Relaxed structures from a DFT study of Fe on B's site at the As core of the 90° Shockley partial in BAs (F-43m)

They can include metastable forms and reference structures, such as a clean host or a free molecule. Learned potentials proposed many of the starting structures, and made any amorphous part.

The defect in the dipole's cell (As288B287Fe, charge -2, net moment 3 μB), relaxed in r2SCAN:
576
Lattice="16.5858 -16.6472 0.0114 18.557 16.6472 -0.0169 0 0 13.5337" pbc="T T T"
As 17.33 -14.206 0.029
B 19.24 -13.499 0.026
As 13.292 -11.432 0.014
As 19.152 -11.43 0.016
B 15.242 -10.734 0.016
B 21.066 -10.715 0.009
As 9.286 -8.67 0.006
As 15.205 -8.652 0.012
As 21.032 -8.667 0.005
B 17.161 -7.967 0.011
As 17.177 -5.891 0.012
B 24.903 -5.335 0.003
B 7.255 -5.168 0.006
B 13.266 -5.169 0.006
B 19.137 -5.209 0.009
As 24.906 -3.322 0
As 30.597 -3.179 0.018
As 7.187 -3.077 0.002
As 13.343 -3.084 0.008
As 19.215 -3.136 0.014
B 21.178 -2.461 0.01
B 3.209 -2.429 0.027
B 15.357 -2.413 0.01
As 21.367 -0.384 0.029
As 32.278 -0.362 0.037
As 15.578 -0.339 0.023
B 17.564 0.349 0.011
B 23.346 0.254 0.038
As 23.762 2.329 0.004
As 17.801 2.422 0.01
As 29.989 2.406 0.016
As 6.493 2.486 0.006
As 12.067 2.553 0.021
B 19.794 3.112 0.01
B 31.936 3.134 0.007
B 14.004 3.178 0.006
As 14.079 5.229 0.002
As 19.897 5.189 0.006
B 16.022 5.907 0.003
B 21.883 5.868 0.006
B 27.854 5.859 -0.008
As 16.05 7.969 0.002
As 21.909 7.956 0.003
B 12.185 8.648 -0.001
B 17.992 8.663 0.001
B 23.878 8.654 0
As 12.167 10.693 0.002
As 17.969 10.735 0.002
As 23.857 10.751 -0.002
B 14.083 11.406 -0.001
B 19.909 11.433 0.002
As 19.83 13.509 0.007
B 15.91 14.195 0.008
As 2.991 -0.338 0.074
B 30.283 0.319 0.064
B 0.997 0.354 0.051
B 6.742 0.392 0.079
B 11.606 0.57 0.295
B 9.954 0.565 0.991
As 9.331 2.539 1.523
B 10.281 -5.12 1.646
As 10.304 -3.003 1.588
B 7.363 5.96 1.639
As 14.405 -14.208 1.715
B 16.332 -13.5 1.716
As 16.237 -11.428 1.709
As 22.04 -11.403 1.691
B 12.283 -10.737 1.705
B 18.172 -10.735 1.706
As 18.134 -8.665 1.702
As 23.929 -8.659 1.673
As 12.254 -8.644 1.696
B 8.294 -7.959 1.702
B 14.222 -7.952 1.705
B 20.072 -7.975 1.699
B 25.873 -8.013 1.688
As 25.862 -5.988 1.693
As 14.234 -5.864 1.706
As 20.084 -5.914 1.7
As 8.29 -5.835 1.692
B 27.768 -5.262 1.697
B 16.214 -5.19 1.706
B 22.028 -5.248 1.692
As 22.089 -3.189 1.697
As 27.722 -3.199 1.698
As 4.239 -3.103 1.718
As 16.293 -3.112 1.711
B 24.033 -2.564 1.698
B 29.619 -2.487 1.701
B 6.196 -2.365 1.729
B 12.388 -2.351 1.682
B 18.277 -2.429 1.707
As 24.268 -0.509 1.7
As 18.461 -0.353 1.716
As 29.252 -0.442 1.702
Fe 26.68 0.109 1.696
B 20.443 0.333 1.707
B 14.698 0.365 1.727
B 33.221 0.352 1.706
As 14.905 2.441 1.7
As 20.748 2.402 1.7
As 26.915 2.443 1.695
As 3.641 2.451 1.71
B 16.868 3.126 1.702
B 22.795 3.062 1.698
B 28.933 3.104 1.695
B 5.518 3.19 1.688
B 11.181 3.306 1.681
As 16.969 5.199 1.695
As 22.869 5.155 1.694
As 28.876 5.187 1.69
As 11.207 5.309 1.685
B 24.873 5.824 1.692
B 13.143 5.939 1.689
B 18.932 5.89 1.695
As 24.883 7.95 1.689
As 13.156 7.977 1.688
As 18.966 7.968 1.693
B 15.085 8.667 1.69
B 20.926 8.661 1.692
As 15.059 10.726 1.69
As 20.906 10.745 1.693
B 16.983 11.428 1.691
B 22.861 11.457 1.692
As 16.901 13.498 1.691
B 18.817 14.203 1.694
As 18.607 16.294 1.704
As 12.731 -0.281 1.767
B 3.965 0.373 1.776
As 6.033 -0.267 1.871
As 9.849 -0.237 3.028
B 8.352 3.274 3.246
B 9.405 -2.296 3.29
B 30.285 0.318 3.34
As 8.333 5.295 3.309
As 17.329 -14.205 3.409
B 19.24 -13.495 3.409
As 13.293 -11.434 3.397
As 19.151 -11.43 3.398
B 15.243 -10.736 3.4
B 21.07 -10.728 3.39
As 9.284 -8.67 3.395
As 15.207 -8.655 3.395
As 21.034 -8.674 3.388
B 17.162 -7.969 3.395
B 22.965 -7.994 3.373
B 11.256 -7.942 3.384
As 22.963 -5.958 3.384
As 17.179 -5.893 3.394
As 11.259 -5.826 3.368
B 24.904 -5.337 3.385
B 13.254 -5.154 3.398
B 19.138 -5.209 3.392
B 7.308 -5.108 3.394
As 24.905 -3.324 3.395
As 30.599 -3.177 3.384
As 13.31 -3.06 3.408
As 19.218 -3.136 3.393
As 7.295 -2.972 3.391
B 21.18 -2.461 3.388
B 3.19 -2.433 3.402
B 15.339 -2.406 3.408
As 21.369 -0.384 3.378
As 32.282 -0.362 3.376
As 2.963 -0.341 3.421
As 15.549 -0.332 3.448
B 23.347 0.254 3.363
B 0.983 0.354 3.403
B 11.793 0.396 3.442
B 17.55 0.352 3.423
As 23.763 2.329 3.391
As 17.801 2.424 3.396
As 29.989 2.405 3.376
As 12.03 2.482 3.369
As 6.471 2.554 3.394
B 25.876 3.004 3.409
B 13.981 3.142 3.388
B 19.796 3.114 3.389
B 31.936 3.133 3.385
As 25.86 5.128 3.408
As 14.067 5.208 3.379
As 19.9 5.193 3.386
B 16.015 5.894 3.385
B 21.888 5.874 3.382
B 27.854 5.859 3.386
B 10.253 5.965 3.37
As 10.251 7.988 3.377
As 16.045 7.961 3.38
As 21.917 7.968 3.381
B 12.187 8.654 3.372
B 17.988 8.658 3.383
B 23.893 8.672 3.378
As 12.169 10.697 3.37
As 17.964 10.732 3.381
As 23.885 10.785 3.378
B 14.084 11.409 3.379
B 19.902 11.429 3.383
As 19.819 13.505 3.383
B 15.912 14.196 3.376
B 26.794 -2.617 3.482
B 6.926 0.559 3.695
As 26.483 -0.626 3.828
B 8.571 0.555 4.403
As 9.191 2.519 4.925
As 10.291 -3.002 5.041
As 24.234 -0.58 4.984
B 7.371 5.948 5.027
As 14.397 -14.215 5.098
B 16.328 -13.507 5.101
As 16.235 -11.433 5.094
As 22.038 -11.395 5.09
B 12.287 -10.743 5.088
B 18.17 -10.738 5.091
As 18.132 -8.668 5.087
As 23.935 -8.662 5.06
As 12.255 -8.649 5.078
B 8.291 -7.959 5.085
B 14.223 -7.955 5.085
B 20.071 -7.978 5.082
B 25.872 -7.998 5.078
As 25.87 -5.972 5.085
As 14.239 -5.869 5.084
As 20.081 -5.919 5.083
As 8.289 -5.84 5.083
B 22.021 -5.253 5.076
B 27.809 -5.325 5.092
B 16.219 -5.192 5.086
B 10.274 -5.12 5.065
As 27.793 -3.303 5.108
As 22.07 -3.204 5.082
As 4.218 -3.122 5.084
As 16.305 -3.116 5.089
B 24 -2.597 5.074
B 29.647 -2.496 5.081
B 6.154 -2.369 5.081
B 18.292 -2.428 5.087
B 12.338 -2.345 5.122
As 18.502 -0.353 5.095
As 29.491 -0.396 5.07
B 20.485 0.337 5.079
B 33.216 0.345 5.079
B 3.844 0.369 5.124
As 27.001 2.342 5.109
As 14.891 2.441 5.091
As 20.75 2.409 5.077
As 3.637 2.458 5.09
B 16.865 3.122 5.086
B 22.78 3.078 5.065
B 28.965 3.092 5.087
B 5.522 3.209 5.09
B 11.131 3.176 5.056
As 11.178 5.234 5.057
As 16.967 5.198 5.079
As 22.863 5.169 5.073
As 28.885 5.179 5.077
B 13.123 5.903 5.066
B 18.933 5.886 5.078
B 24.856 5.862 5.076
As 13.145 7.954 5.062
As 18.965 7.964 5.075
As 24.875 7.968 5.074
B 15.08 8.65 5.069
B 20.924 8.654 5.074
As 15.06 10.71 5.065
As 20.902 10.738 5.072
B 16.982 11.425 5.071
B 22.853 11.444 5.07
As 16.905 13.498 5.069
B 18.824 14.202 5.075
As 18.623 16.295 5.083
As 5.797 -0.287 5.173
As 12.5 -0.257 5.244
B 27.539 0.299 5.228
B 14.582 0.373 5.152
As 8.675 -0.267 6.407
As 11.272 -5.851 6.749
B 9.133 -2.327 6.665
As 21.43 -0.378 6.75
B 23.454 0.288 6.739
As 23.762 2.358 6.74
B 25.836 3.021 6.746
B 8.348 3.253 6.659
As 8.324 5.279 6.713
B 10.251 5.942 6.746
As 17.333 -14.205 6.794
B 19.243 -13.498 6.792
As 13.289 -11.442 6.783
As 19.155 -11.427 6.783
B 15.241 -10.737 6.785
B 21.07 -10.709 6.777
As 9.284 -8.676 6.778
As 15.205 -8.655 6.78
As 21.039 -8.657 6.773
B 11.258 -7.958 6.766
B 17.162 -7.966 6.78
B 22.973 -7.975 6.756
As 17.18 -5.889 6.78
As 22.981 -5.93 6.765
B 24.922 -5.282 6.774
B 7.254 -5.166 6.773
B 13.264 -5.171 6.775
B 19.142 -5.204 6.777
As 24.954 -3.24 6.775
As 30.629 -3.204 6.762
As 7.186 -3.076 6.769
As 13.344 -3.085 6.777
As 19.225 -3.129 6.781
B 26.885 -2.611 6.793
B 21.193 -2.452 6.773
B 3.208 -2.429 6.791
B 15.359 -2.413 6.779
As 32.322 -0.37 6.788
As 2.99 -0.339 6.837
As 15.587 -0.339 6.796
B 17.582 0.35 6.785
B 30.359 0.296 6.785
B 0.995 0.354 6.81
B 6.741 0.392 6.846
As 17.808 2.423 6.778
As 29.997 2.371 6.783
As 6.492 2.485 6.772
As 12.068 2.552 6.788
B 19.803 3.109 6.775
B 31.938 3.125 6.781
B 14.005 3.179 6.772
As 25.854 5.136 6.753
As 14.08 5.229 6.765
As 19.899 5.187 6.772
B 27.847 5.848 6.763
B 16.023 5.907 6.767
B 21.884 5.865 6.769
As 10.252 7.972 6.751
As 16.051 7.97 6.764
As 21.909 7.956 6.768
B 12.196 8.621 6.759
B 17.993 8.663 6.765
B 23.876 8.658 6.767
As 12.188 10.65 6.76
As 17.969 10.735 6.764
As 23.855 10.754 6.765
B 14.097 11.386 6.756
B 19.909 11.433 6.766
As 19.829 13.509 6.769
B 15.931 14.186 6.765
As 27.16 -0.602 6.954
B 11.606 0.57 7.063
B 9.953 0.564 7.758
As 9.33 2.538 8.29
As 23.931 -8.656 8.44
B 10.28 -5.12 8.413
As 10.303 -3.003 8.355
B 12.388 -2.35 8.449
B 11.181 3.304 8.448
B 7.363 5.962 8.406
As 14.416 -14.214 8.482
B 16.339 -13.5 8.483
As 16.241 -11.428 8.476
As 22.042 -11.402 8.458
B 12.261 -10.78 8.472
B 18.176 -10.731 8.473
As 12.239 -8.669 8.463
As 18.14 -8.66 8.469
B 8.293 -7.958 8.468
B 14.213 -7.966 8.472
B 20.08 -7.963 8.466
B 25.871 -8.009 8.455
As 25.869 -5.981 8.46
As 14.23 -5.872 8.472
As 20.098 -5.899 8.467
As 8.289 -5.834 8.459
B 27.809 -5.359 8.464
B 16.213 -5.192 8.472
B 22.047 -5.22 8.459
As 27.808 -3.349 8.464
As 22.12 -3.151 8.464
As 4.236 -3.102 8.485
As 16.297 -3.112 8.478
B 29.689 -2.575 8.467
B 24.074 -2.494 8.464
B 6.194 -2.365 8.496
B 18.287 -2.427 8.474
As 29.438 -0.541 8.47
As 18.507 -0.354 8.482
As 24.281 -0.418 8.466
As 12.733 -0.281 8.533
B 20.527 0.333 8.473
B 26.207 0.279 8.463
B 33.241 0.346 8.473
B 3.96 0.373 8.543
B 14.7 0.367 8.494
As 26.749 2.311 8.462
As 14.907 2.443 8.467
As 20.766 2.405 8.467
As 3.641 2.452 8.477
B 28.883 2.973 8.462
B 16.873 3.127 8.469
B 22.803 3.061 8.465
B 5.518 3.19 8.455
As 28.835 5.116 8.457
As 16.969 5.201 8.462
As 22.87 5.158 8.461
As 11.208 5.305 8.452
B 24.868 5.84 8.459
B 13.147 5.93 8.456
B 18.934 5.889 8.462
As 13.163 7.963 8.454
As 18.965 7.967 8.46
As 24.879 7.958 8.456
B 15.089 8.661 8.457
B 20.925 8.659 8.459
As 15.068 10.718 8.456
As 20.905 10.745 8.46
B 16.989 11.423 8.458
B 22.859 11.458 8.459
As 16.911 13.492 8.458
B 18.823 14.201 8.461
As 18.619 16.293 8.471
As 6.03 -0.267 8.637
As 9.848 -0.237 9.794
As 27.165 -0.601 9.971
B 8.351 3.273 10.012
B 22.974 -7.977 10.138
B 11.252 -7.947 10.149
As 22.981 -5.931 10.148
As 11.258 -5.829 10.133
B 24.923 -5.283 10.147
B 26.886 -2.61 10.135
B 9.404 -2.296 10.056
As 29.997 2.37 10.144
As 12.031 2.481 10.136
B 31.939 3.124 10.145
As 8.333 5.293 10.075
B 27.847 5.848 10.149
B 10.253 5.962 10.135
As 10.253 7.983 10.141
As 21.917 7.967 10.149
B 12.198 8.627 10.146
B 23.891 8.677 10.146
As 12.19 10.654 10.146
As 23.883 10.787 10.145
As 17.332 -14.204 10.178
B 19.243 -13.493 10.176
As 13.29 -11.445 10.162
As 19.154 -11.426 10.165
B 15.241 -10.739 10.164
B 21.074 -10.722 10.156
As 9.283 -8.676 10.157
As 15.206 -8.658 10.161
As 21.042 -8.664 10.154
B 17.163 -7.968 10.16
As 17.182 -5.891 10.16
B 13.253 -5.156 10.164
B 19.143 -5.203 10.158
B 7.306 -5.106 10.161
As 24.954 -3.24 10.153
As 30.63 -3.203 10.173
As 13.31 -3.061 10.173
As 19.228 -3.129 10.159
As 7.294 -2.971 10.158
B 21.195 -2.452 10.158
B 3.189 -2.433 10.171
B 15.34 -2.405 10.172
As 21.434 -0.378 10.19
As 32.327 -0.37 10.159
As 2.962 -0.341 10.192
As 15.558 -0.332 10.209
B 23.457 0.289 10.195
B 30.363 0.295 10.153
B 0.982 0.354 10.178
B 11.793 0.397 10.208
B 17.568 0.352 10.183
As 17.808 2.425 10.162
As 23.763 2.358 10.189
As 6.471 2.553 10.161
B 25.837 3.021 10.178
B 13.981 3.143 10.156
B 19.805 3.111 10.159
As 25.854 5.135 10.164
As 14.067 5.209 10.15
As 19.902 5.191 10.153
B 16.015 5.895 10.153
B 21.889 5.871 10.153
As 16.045 7.962 10.151
B 17.988 8.658 10.153
As 17.964 10.731 10.153
B 14.099 11.388 10.156
B 19.902 11.429 10.152
As 19.818 13.505 10.154
B 15.934 14.187 10.153
B 6.925 0.559 10.462
B 8.57 0.555 11.169
B 27.54 0.299 11.699
As 9.191 2.519 11.692
B 12.287 -10.742 11.85
As 23.935 -8.662 11.823
As 12.255 -8.649 11.841
B 8.291 -7.96 11.848
B 20.071 -7.978 11.847
B 25.872 -7.998 11.836
As 25.87 -5.972 11.839
As 14.239 -5.869 11.848
As 20.081 -5.919 11.848
As 8.289 -5.84 11.847
B 22.021 -5.253 11.842
B 27.809 -5.325 11.836
B 10.274 -5.12 11.83
As 27.793 -3.302 11.822
As 22.07 -3.204 11.847
As 10.291 -3.002 11.806
B 6.154 -2.369 11.849
As 27.001 2.342 11.816
B 28.966 3.092 11.837
B 11.131 3.176 11.823
As 11.178 5.234 11.824
As 16.967 5.198 11.846
As 22.863 5.169 11.85
As 28.886 5.179 11.837
B 7.371 5.948 11.791
B 13.123 5.902 11.841
B 18.933 5.886 11.845
B 24.856 5.862 11.84
As 13.145 7.953 11.843
As 18.965 7.963 11.843
As 24.875 7.968 11.838
B 15.08 8.649 11.845
B 20.924 8.654 11.842
As 15.06 10.709 11.848
As 20.902 10.738 11.841
B 16.982 11.424 11.846
B 22.853 11.444 11.839
As 14.398 -14.215 11.867
B 16.328 -13.507 11.867
As 16.235 -11.433 11.859
As 22.038 -11.395 11.856
B 18.17 -10.738 11.857
As 18.132 -8.668 11.852
B 14.223 -7.955 11.85
B 16.219 -5.192 11.851
As 4.218 -3.122 11.853
As 16.305 -3.116 11.853
B 24 -2.597 11.855
B 29.647 -2.497 11.853
B 18.292 -2.428 11.852
B 12.338 -2.345 11.886
As 18.502 -0.353 11.861
As 29.491 -0.396 11.867
As 5.797 -0.287 11.941
B 20.486 0.337 11.861
B 33.216 0.345 11.874
B 3.844 0.369 11.893
B 14.581 0.373 11.913
As 14.89 2.441 11.856
As 20.75 2.409 11.856
As 3.637 2.458 11.858
B 16.865 3.122 11.85
B 22.78 3.078 11.863
B 5.522 3.209 11.857
As 16.905 13.498 11.851
B 18.824 14.202 11.852
As 18.623 16.295 11.866
As 24.233 -0.58 11.951
As 12.5 -0.257 12.007
As 26.482 -0.625 13.097
As 8.675 -0.267 13.174
B 26.794 -2.616 13.447
B 9.134 -2.327 13.431
B 8.348 3.254 13.425
B 11.261 -7.953 13.53
B 22.964 -7.991 13.52
As 22.963 -5.956 13.529
As 11.272 -5.848 13.514
B 25.876 3.005 13.515
As 25.86 5.129 13.509
As 8.324 5.28 13.479
B 10.251 5.946 13.511
As 10.25 7.976 13.515
